First-principles data

Task: estimate the r2SCAN result for Nb2Ru3Zn (space group Cmmm).
Answer: absorption of a small sphere in water (400 to 700 nm) 6.2 μm²/μm³ and absorption of a small sphere in water (700 to 1350 nm) 2.7 μm²/μm³

Q: What does r2SCAN give for V5S8 (space group C2/m)?
A: The net magnetic moment is 0.00 μB per atom.

Q: What does HSE06 give for Ta2Pt3S8 (space group Pbam, no. 55)?
A: The computed least direct gap is 1.41 eV, the computed band gap with spin-orbit coupling is 1.16 eV and the computed least direct gap with spin-orbit coupling is 1.34 eV.

Task: estimate the r2SCAN result for MnPd3As2 (space group P-1, no. 2).
Answer: states at the Fermi level 0.53 per eV per atom

Task: estimate the r²SCAN+U result for CoGaAlO4 (space group P4_122, no. 91).
Answer: mean spins with what they induce (Co) 3 μB

Task: estimate the HSE06 result for Al2AmSi2O8 (space group P-3c1).
Answer: computed least direct gap 1.98 eV

Q: What does r²SCAN+rVV10 give for Na2PuBr6 (space group Pnnm, no. 58)?
A: The net magnetic moment is 0.44 μB per atom.

Task: estimate the r2SCAN result for Nb2V3As2 (space group C2/m, no. 12).
Answer: elastic constant (C11) 292 GPa, elastic constant (C12) 143 GPa, elastic constant (C13) 124 GPa, elastic constant (C22) 278 GPa, elastic constant (C23) 158 GPa and elastic constant (C33) 252 GPa

Task: estimate the r2SCAN result for HfRhIrIn (space group I-4m2, no. 119).
Answer: resistivity times mean free path along worst axis 99.4 ×10⁻¹⁶ Ω m²

Task: estimate the r2SCAN result for Mn2Co2Al7 (space group C2/m, no. 12).
Answer: elastic constant (C11) 238 GPa, elastic constant (C12) 81.6 GPa, elastic constant (C13) 57.7 GPa, elastic constant (C22) 181 GPa, elastic constant (C23) 77.6 GPa and elastic constant (C33) 252 GPa

Task: estimate the r2SCAN result for Na2CoTe2F (space group P-3m1).
Answer: field gradient Vzz (Co) 3.50 ×10²¹ V/m², field gradient's asymmetry (Co) 0.00, quadrupole coupling size (Co) 35.6 MHz, highest NQR line (Co) 7.63 MHz, field gradient Vzz (F) -2.03 ×10²¹ V/m² and field gradient's asymmetry (F) 0.00

Task: estimate the r2SCAN result for TaPd4In (space group C2/m, no. 12).
Answer: electrons per atom (filled shells, Ta 5d) 3.7, band centre from the Fermi level (filled shells, Ta 5d) -2.94 eV, electrons per atom (filled shells, Pd 4d) 9.3, band centre from the Fermi level (filled shells, Pd 4d) -3.24 eV, electrons per atom (filled shells, In 5s) 1.0 and band centre from the Fermi level (filled shells, In 5s) -6.56 eV

Q: What does r2SCAN give for Ti4NbN4 (space group I4/m)?
A: The mean Bader basin volume (Ti) is 8.8 Å³, the mean Bader basin volume (Nb) is 16.3 Å³ and the mean Bader basin volume (N) is 11.1 Å³.

Q: What does r2SCAN give for iridium-193 Mössbauer spectra of PbMnIrO6 (space group P-31c, no. 163)?
A: The isomer shift against Ir metal (Ir) is 0.61 mm/s.

Task: estimate the r2SCAN result for Hf3IrAl3Si2 (space group P-62m).
Answer: wavelength (dip in reflectance) 460 nm and reflectance (dip in reflectance) 46 %

Task: estimate the r2SCAN result for YPd3Zn9 (space group C2/m, no. 12).
Answer: resistivity times mean free path along worst axis 18.0 ×10⁻¹⁶ Ω m²

Q: What does r2SCAN give for Na3RhF6 (space group P2_1/c, no. 14)?
A: The field gradient Vzz (Rh) is -0.97 ×10²¹ V/m² and the field gradient's asymmetry (Rh) is 0.58.

Q: What does r²SCAN+rVV10 give for CaMgBiI (space group R-3m, no. 166)?
A: The mean electron effective mass is 0.39 electron masses.

Task: estimate the r2SCAN result for TaRhPtCu (space group I-4m2, no. 119).
Answer: unscreened plasma energy of free electrons 5.33 eV, least unscreened plasma energy over polarisations 4.49 eV, lowest plasmon 14.56 eV, sunlight absorbed by an opaque piece 45 %, daylight through a 10 nm film 18 % and width of hyperbolic range 0.10 eV

Task: estimate the r²SCAN+rVV10 shifted to the HSE06 gap result for K7NbP4 (space group Pmn2_1, no. 31).
Answer: refractive index at long wavelengths 2.42, electronic permittivity 5.88, refractive index at 589 nm 3.15, birefringence at long wavelengths 0.042, birefringence at 589 nm 0.097 and onset of direct absorption at 1 per μm 2.16 eV

Task: estimate the r²SCAN+U result for CuCoP2O7 (space group P1).
Answer: elastic constant (C11) 159 GPa, elastic constant (C12) 116 GPa, elastic constant (C13) 80.3 GPa, elastic constant (C22) 193 GPa, elastic constant (C23) 131 GPa and elastic constant (C33) 154 GPa

Task: estimate the r2SCAN result for La2MgRh3Sn4 (space group P-4m2).
Answer: interband ε2 (0.5 eV) 71, interband ε2 (0.75 eV) 39, interband ε2 (1 eV) 30, interband ε2 (1.25 eV) 19, interband ε2 (1.5 eV) 14 and interband ε2 (2 eV) 12

Task: estimate the r2SCAN result for HfPt4Zn2In (space group P4/mmm, no. 123).
Answer: reflectance (450 nm) 50 %, reflectance (550 nm) 53 %, reflectance (633 nm) 48 % and reflectance (650 nm) 49 %

Task: estimate the r2SCAN result for CoPtSn4 (space group R-3m, no. 166).
Answer: absorption of a small sphere in water (400 to 700 nm) 12 μm²/μm³ and absorption of a small sphere in water (700 to 1350 nm) 5.7 μm²/μm³

Q: What does r2SCAN give for Hf4C2O (space group C2/m)?
A: The absorption of a small sphere in water (400 to 700 nm) is 16 μm²/μm³ and the absorption of a small sphere in water (700 to 1350 nm) is 6.3 μm²/μm³.

Q: What does r2SCAN give for CuMgF5 (space group P2_1/c, no. 14)?
A: The formation energy is -2.53 eV per atom.

Task: estimate the r2SCAN result for Sr3PtIn3 (space group C2/m).
Answer: resistivity times mean free path along worst axis 60.4 ×10⁻¹⁶ Ω m²

Task: estimate the r2SCAN result for AgCu3Cr8Se16 (space group R3m, no. 160).
Answer: electrons per atom (filled shells, Se 4p) 4.6 and band centre from the Fermi level (filled shells, Se 4p) -3.00 eV

Q: What does r2SCAN give for Rb2ZnPt2O6 (space group C2/m, no. 12)?
A: The formation energy is -1.19 eV per atom.

Task: estimate the HSE06 result for In2(SO4)3·5H2O (space group P-1, no. 2).
Answer: computed band gap 6.33 eV

Q: What does r2SCAN give for Ta5Mo4Zn (space group P4/mmm, no. 123)?
A: The permittivity at 633 nm (ε1) is 0.29 and the permittivity at 633 nm (ε2) is 26.

Q: What does r2SCAN give for YNiRuSi2 (space group I-4m2, no. 119)?
A: The electrons per atom (filled shells, Y 4d) is 2.2, the band centre from the Fermi level (filled shells, Y 4d) is -2.96 eV, the electrons per atom (filled shells, Ni 3d) is 8.8, the band centre from the Fermi level (filled shells, Ni 3d) is -2.60 eV, the electrons per atom (filled shells, Ru 4d) is 7.6 and the band centre from the Fermi level (filled shells, Ru 4d) is -2.98 eV.